| Crystal | Space group | Functional | Crystal density [g/cm^3] | Energy relative to the most stable decomposition products [meV atom⁻¹] | E_coh per atom [eV per atom] | N(E_F) [per eV per atom] |
|---|---|---|---|---|---|---|
| Zr4HfN5 | R-3m, rhombohedral | r2SCAN meta-GGA | 8.49 | 18 | 7.25 | 0.37 |